diffusion of the Ni self-interstitial along the Σ3 (111)[1-10] symmetric tilt grain boundary in CsCl-type NiAl by r2SCAN (remark: not checked against measurements) => segregation energy from the same defect in bulk NiAl (negative if bound) -3.67 eV